DFT results

Task: estimate the RPBE//rev-vdW-DF2 result for the reaction SiOCH3* → CH3O* + Si* on Si-terminated ZrSi2(021) (axes c < a < b) (remark: not checked against measurements).
Answer: ΔE_rxn (species adsorbed separately) -0.14 eV

Task: estimate the r²SCAN+rVV10//rev-vdW-DF2 result for TiCl₄* + H* → TiCl₃* + HCl* on Ti₅Si₃(0001) (Si/Ti termination) (remark: this method puts whole depositions too far uphill; run without spin, with rev-vdW-DF2's change with spin added; the program warned about an electronic state).
Answer: ΔE_rxn (species adsorbed separately) 1.51 eV

Task: estimate the r²SCAN+rVV10 result for the reaction Nb-O + H2 → Nb-H + H-O of one molecule with one Nb-O bond in Nb₂O₅ in the amorphous state (at one 1.89 Å bond picked as typical, with the attacked Nb bonded to 7 O, and the leaving O to 2 Nb at an angle of 139° to the bond) (remark: this method missed its lab check on reaction energies; a learned potential made the glass; other bonds change too; the search is unsure in glasses with a metal; reducing the cations instead may be far more favourable; the attacked bond doesn't fully break).
Answer: reaction energy ΔE referenced to the isolated molecule and the bare glass, negative if favorable 1.22 eV

Task: estimate the r²SCAN+rVV10//rev-vdW-DF2 result for *Hf(NH)F₃ → *HfNF₃ + *H on the Hf/N-terminated HfN(100) facet (remark: this method puts whole depositions too far uphill).
Answer: ΔE_rxn (species adsorbed separately) -0.03 eV

Task: estimate the RPBE//rev-vdW-DF2 result for the reaction Ni(tmeda)Cl* + Al(CH3)2Cl2* → Ni(tmeda)(CH3)Cl* + Al(CH3)Cl2* on Al-terminated Ni2Al3(10-11) (tmeda: tetramethylethylenediamine) (remark: this method puts whole depositions too far uphill; a bond is so stretched that an adsorbate may be little more than its pieces).
Answer: ΔE_rxn (species adsorbed separately) 0.33 eV

Task: estimate the HSE06-D3(BJ)//r²SCAN+rVV10 result for the etch step (*O)SiF3 + HCl(g) → *OH + SiClF3(g) (HCl breaking the last Si-O back bond; once the site has reacted with 2 HF) on low-cristobalite SiO₂(101) with 4.9 NH₂ per square nanometre (1.63 nm² cell) (remark: not checked against measurements; the surface is metastable, as it has a lower form).
Answer: E_rxn (non-interacting products minus non-interacting reactants) 0.73 eV, energy of the separated products relative to the separated reactants for the best site found 0.49 eV and energy of the adsorbed products relative to the separated reactants 0.27 eV

Q: What does optB88-vdW//rev-vdW-DF2 give for the elementary step *BH → *B + *H on Pt(111) (remark: not checked against measurements)?
A: The ΔE_rxn (species adsorbed separately) is 0.41 eV.

Q: What does RPBE//rev-vdW-DF2 give for the reaction Rh(MeCp)* + H* → Rh* + MeCpH* on Rh(100) (MeCpH: 1-methylcyclopentadiene) (remark: this method puts whole depositions too far uphill; a ligand is bound by another atom than usual; an adsorbate's ring lies on the surface, and has nearly left its metal)?
A: The ΔE_rxn (species adsorbed separately) is 0.36 eV.

Q: What does RPBE//r²SCAN+rVV10 give for the reaction AlCl3 → AlCl2* + Cl* (dissociative adsorption) on bare TiN(100) (1.16 nm² cell) (remark: not checked against measurements)?
A: The energy of the product relative to the separated reactants is -0.62 eV.

Task: estimate the optB88-vdW//rev-vdW-DF2 result for SiFI* → SiF* + I* on Si-terminated HfSi(210) (b < c < a) (remark: not checked against measurements).
Answer: ΔE_rxn (species adsorbed separately) -0.10 eV

Q: What does rev-vdW-DF2 give for Ni(CH₃)Cl* → NiCl* + CH₃* on Al-terminated NiAl(100) (remark: this method puts whole depositions too far uphill)?
A: The ΔE_rxn (species adsorbed separately) is -0.14 eV.

Q: What does rev-vdW-DF2 give for CH₃CH₂OH* dissociation to CH₃CH₂O* and H* on the Ir(111) surface with 1.9 preadsorbed EtCp ligands per nm² (1.61 nm² cell) (remark: not checked against measurements)?
A: The ΔE_rxn (species adsorbed separately) is 0.17 eV.